{"formula": "scheelite-type ScVO4", "sg": "I41/a", "xc": "r2SCAN", "formation energy [eV/atom]": -3.11}
{"formula": "La3Co4Si4", "sg": "I-43m, no. 217", "case": "(110) surface plane", "xc": "r2SCAN", "surface energy [J m⁻²]": 1.50}
{"formula": "Ti3RhC2", "sg": "P63/mmc", "case": "(0001) surface", "xc": "r2SCAN", "remark": "on the Rh side of (0001), next to Rh", "r²SCAN co-adsorption energy of adjacent H2 fragments [eV]": -1.14}
{"formula": "olivine-type CaMgGeO4", "xc": "r2SCAN+rVV10", "net spin moment [Bohr magnetons per atom]": 0.00}
{"formula": "RbErHgTe3", "sg": "Cmcm", "case": "(100) surface", "xc": "r2SCAN+rVV10", "remark": "a learned potential puts a cut that couldn't be used 0.06 J/m² lower; 4f levels left out", "IE (semilocal DFT) [eV]": 4.38, "semilocal EA [eV]": 3.18}
{"formula": "Fe3Pd", "sg": "Fm-3m", "case": "interstitial F", "xc": "r2SCAN", "volume occupied by a single inserted F atom [Å^3]": 14.2, "net spin moment change of the simulation cell after inserting one fluorine atom [Bohr magnetons]": -0.01}
{"formula": "Sr3LaCo2O8", "sg": "Amm2, no. 38", "case": "O_i", "xc": "r2SCAN+U", "binding energy Eb of one inserted O atom [eV]": -0.38, "volume occupied by a single inserted O atom [Å^3]": 11.3, "net spin moment change of the simulation cell after inserting one oxygen atom [Bohr magnetons]": 0.00, "abs(ΔV) for one added O atom [Å^3]": 11.35}
{"formula": "Sc3GeSe2", "sg": "Immm, no. 71", "xc": "r2SCAN", "formation energy [eV/atom]": -1.60}
{"formula": "Pt3Si2", "sg": "Cmcm, no. 63", "xc": "PBEsol", "ρ_calc [g/cm3]": 14.37, "energy relative to the most stable decomposition products [meV atom⁻¹]": 50, "electronic DOS g(EF) [per eV per atom]": 0.32}
{"formula": "Bi2TeO6", "sg": "Cmce", "case": "(131) surface", "xc": "r2SCAN", "remark": "with the NH3 split", "energy of adsorption of NH3 at a metal or metalloid ion site [eV]": -1.90}
{"formula": "Ba2AlSi", "sg": "Amm2, no. 38", "case": "(010) surface plane", "xc": "r2SCAN", "remark": "on (010), with the saddle 0.13 eV below the gas", "energy barrier for dissociating gaseous NH3 on the surface (r²SCAN) [eV]": 0.00}
{"formula": "Y2ScPt", "sg": "Pnma", "xc": "r2SCAN", "net spin moment [Bohr magnetons per atom]": 0.00}
{"formula": "Tb2(CN2)3", "sg": "R-3c, no. 167", "xc": "r2SCAN", "compression modulus [GPa]": 83}
{"formula": "Ni15O16", "sg": "R-3m", "case": "(10-14) surface", "xc": "r2SCAN", "hydrogen adsorption energy calculated with the r²SCAN functional [eV]": -1.15, "sulfur adsorption energy calculated with the r²SCAN functional [eV]": 0.76, "E_ads(H) − E_ads(S) (r2SCAN) [eV]": -1.91}
{"formula": "La2O", "sg": "P4/mmm, no. 123", "xc": "r2SCAN", "net spin moment [Bohr magnetons per atom]": 0.00}
{"formula": "Y5NiS4", "sg": "C2/m", "xc": "r2SCAN", "net spin moment [Bohr magnetons per atom]": 0.00}